First-principles data

| Crystal | Symmetry | System | Theory | Work function [eV] |
|---|---|---|---|---|
| Ru5Al4Ge(100) | P4/mmm | top layer 5 Ru, then Al4Ge | DFT-r2SCAN | 4.20 |
| Sc5HfN4(001) | C2/m | top layer Sc, then Sc and N | DFT-r2SCAN | 3.58 |
| WMo5Al2(001) | P-4m2 | top layer Mo2Al, then W | DFT-r2SCAN | 4.67 |
| C15 TmIr2(111) | - | top layer Ir, then Tm | DFT-r2SCAN | 3.52 |
| YCu4Al8(101) | I4/mmm | top layer a half-occupied layer of Al, then Al and Cu2Al2 | DFT-r2SCAN | 4.32 |
| Zr5Sn3Se(0001) | P6_3/mcm | top layer Zr2Se, then Zr3Sn3 | DFT-r2SCAN | 3.06 |
| Ce3TiSb5 | P63/mcm | (10-10) surface, ending in Ce over Sb | r²SCAN+rVV10 | 3.35 |
| Na14LiBa14N6(111) | Fm-3m | top layer 2 Na (out of 3 Na), then 3 Na and Ba | DFT-r2SCAN | 2.52 |